PET-OMAD-S (machine-learned potential) gives hexagonal TiS (P6_3/mmc) (+0.75% (0001) biaxial strain) (remark: without LO-TO splitting) an ω_max(Γ) of 351 cm⁻¹.
PW91 predicts that orthorhombic Cu2Al3 (Immm) (under uniaxial strain of +1.6% in the [100] direction, other dimensions fixed) has a near-Fermi-level density of states (DOS, window half-width ≈ 0.2 eV) of 0.349 states/eV per atom.